First-principles data

The initial uptake of MoO2Cl2 after the inhibitor acetylacetone (enol) (100 Pa; a full layer wherever it stays) on pristine Mo(110) compared with an amorphous Si$_3$N$_4$ surface carrying 4.3 NH$_2$ and 4.3 NH groups per nm² (precursor gas at 10 Pa) was studied in transition-state theory on r2SCAN+rVV10 (no better than guessing on published processes) (remark: this method missed its lab check on sticking probabilities; first steps on ideal surfaces, not a film's selectivity; one patch of a glass that a learned potential made; the limits are for a further step that takes 1 s or no time; the slab has a lower form; this approach missed its lab check on selectivity; uptake on Mo(110) is rough), where its minimum log10 ratio of the uptake rate on Mo(110) to that on Si$_3$N$_4$ at 550 °C equals 15.1 and its upper bound for the uptake rate on Mo(110) relative to that on Si$_3$N$_4$, as log10, at 550 °C equals 19.7.